Simulation summary

Calculations on GeSi3O8 in C2/m, monoclinic (ε_biax = -0.5% in the (001) plane) with PBEsol yield a directionally averaged hole effective mass (harmonic mean) of 1.257 m₀, an E(ε) − E(0) of 0.707 meV per atom and an average in-plane stress (σ_xx + σ_yy)/2 (tensile > 0) of -2.523 GPa. Calculations on Sn2Si3O10 in C2 with PBE (remark: doubtful: it relaxed to a cell whose proportions differ from the given one's by over 8%) yield a directionally averaged hole effective mass (harmonic mean) of 2.942 m₀. Calculations on MoWS2Se2 in P-6m2, hexagonal with LDA yield a directionally averaged hole effective mass (harmonic mean) of 0.706 m₀. With PBEsol, we obtain for Al5P4As in R3m a directionally averaged hole effective mass (harmonic mean) of 0.355 m₀. Calculations on TiSn2Si3O12 in P2 (+1% biaxial strain in the (100) plane) with r2SCAN (remark: doubtful) yield a directionally averaged hole effective mass (harmonic mean) of 5.973 m₀. Calculations on Al3As2Sb in Pm, monoclinic with r2SCAN yield a directionally averaged hole effective mass (harmonic mean) of 0.262 m₀. With PBE+D4, we obtain for In2GaAlAs4 in Pmm2, orthorhombic (ε_biax = -1.6% in the (100) plane) a directionally averaged hole effective mass (harmonic mean) of 0.067 m₀, an E(ε) − E(0) of 5.182 meV per atom and an average in-plane stress (σ_xx + σ_yy)/2 (tensile > 0) of -2.033 GPa. Calculations on Al2NP in P-6m2, hexagonal with PBE+D3(BJ) yield a directionally averaged hole effective mass (harmonic mean) of 1.199 m₀.